First-principles data

- a-InGaZnO4 cooled at a rate of 270 × 10¹² K/s, O atom (bonded to 2 In, 1 Ga and 1 Zn; 2.87 Å from the defect) at an O vacancy holding one H (charge +1; as H on metal; the missing O was bonded to 2 In and 2 Zn; nearest metals In at 1.9 Å, In at 2.4 Å, Zn at 2.8 Å, Zn at 2.8 Å and Zn at 3.0 Å): HSE06 on r2SCAN geometries (remark: such values missed their lab check; a learned potential made the glass) C_Q(¹⁷O) -3.49 MHz
- In-Ga-Zn oxide (amorphous, 1:3:6 metal atomic ratio), O atom (bonded to 1 Ga and 2 Zn; 2.50 Å from the defect) at an O vacancy holding one H (charge -1; as H on metal; the missing O was bonded to 1 In, 2 Ga and 1 Zn; nearest metals Ga at 1.7 Å, Ga at 1.7 Å, Zn at 1.9 Å, In at 2.6 Å and Ga at 3.2 Å): DFT (r2SCAN) (remark: such values missed their lab check; a learned potential made the glass; metals trap two of the electrons, and in HSE06 such forms are almost never as stable as charge +1) C_Q(¹⁷O) 4.92 MHz, η_Q 0.55
- In-Ga-Zn oxide (amorphous, 3:1:2 metal atomic ratio), O atom (bonded to 3 In and 1 Zn; 2.92 Å from the defect) at interstitial H (charge +1; as a hydroxyl; nearest metals Zn at 2.3 Å, Zn at 2.3 Å, Zn at 2.5 Å, In at 2.6 Å and In at 2.7 Å): HSE06 on r2SCAN geometries (remark: such values missed their lab check; a learned potential made the glass) C_Q(¹⁷O) 1.42 MHz
- In-Ga-Zn oxide (amorphous, 2:1:2 metal atomic ratio), O atom (bonded to 1 In and 3 Zn; 3.71 Å from the defect) at an O vacancy (charge 0; the missing O was bonded to 2 In and 2 Zn; nearest metals In at 2.0 Å, In at 2.2 Å, Zn at 2.6 Å, Zn at 3.1 Å and In at 3.7 Å): HSE06 on r2SCAN geometries (remark: such values missed their lab check; a learned potential made the glass; it may ionize in a larger cell) C_Q(¹⁷O) 2.21 MHz
- amorphous In-Ga-Zn oxide (In:Ga:Zn = 1:1:2), O atom (bonded to 1 In, 1 Ga and 1 Zn; 3.81 Å from the defect) at interstitial H (charge -1; as a hydroxyl; nearest metals Zn at 2.5 Å, In at 2.6 Å, Zn at 2.6 Å, Zn at 2.9 Å and Zn at 3.0 Å): DFT (r2SCAN) (remark: such values missed their lab check; a learned potential made the glass; it may ionize in a larger cell; metals trap two of the electrons, and in HSE06 such forms are almost never as stable as charge +1; includes a lasting rearrangement of the glass) C_Q(¹⁷O) 5.47 MHz, η_Q 0.30
- In-Ga-Zn oxide (amorphous, 2:1:3 metal atomic ratio), O atom (bonded to 2 In and 1 Ga; 3.71 Å from the defect) at interstitial H (charge -1; as a hydroxyl; nearest metals Zn at 2.5 Å, Zn at 2.6 Å, In at 2.7 Å, In at 2.9 Å and Zn at 2.9 Å): HSE06 on r2SCAN geometries (remark: such values missed their lab check; a learned potential made the glass; it may ionize in a larger cell; metals trap two of the electrons, and in HSE06 such forms are almost never as stable as charge +1) C_Q(¹⁷O) 4.40 MHz
- amorphous In-Ga-Zn oxide (In:Ga:Zn = 1:1:4), O atom (neighbours Ga at 1.90 Å (which has 5 O), In at 2.10 Å (6 O), Zn at 2.11 Å (4 O), Zn at 2.20 Å (4 O); 2.79 Å from the defect) at an O vacancy (charge 0; the missing O was bonded to 1 Ga and 3 Zn; nearest metals Zn at 1.5 Å, Ga at 1.6 Å, Zn at 2.2 Å, Zn at 2.6 Å and Zn at 2.8 Å): LAK on r2SCAN geometries (remark: such values missed their lab check; a learned potential made the glass; includes a lasting rearrangement of the glass) C_Q(¹⁷O) 3.19 MHz, η_Q 0.80
- In-Zn-O in the amorphous phase (In:Zn at. ratio 1:3), O atom (bonded to 1 In and 3 Zn; 2.63 Å from the defect) at an O vacancy holding two H (charge 0; as two H on metals; the missing O was bonded to 3 In and 1 Zn; nearest metals In at 2.1 Å, Zn at 2.1 Å, In at 2.2 Å, In at 2.6 Å and Zn at 2.9 Å): LAK on r2SCAN geometries (remark: such values missed their lab check; a learned potential made the glass) C_Q(¹⁷O) 2.48 MHz